Computed values

Crystal  Case  Theory  Remark  Shortest bond from adsorbate Al to surface Ru [Å]  Shortest bond from adsorbate Cl to surface Ru [Å]  Largest change in Al-Cl bond length on adsorption [Å]  Largest change in Al-C bond length on adsorption [Å]  Largest change in C-H bond length on adsorption [Å]
AlMeCl2 adsorbed on bare Ru(0001)  coverage 0.99 × 10¹⁴ cm⁻², molecular state  r2SCAN+rVV10  at best metastable, as a reacted form is lower in r2SCAN+rVV10  2.54  2.46  0.224  0.024  0.003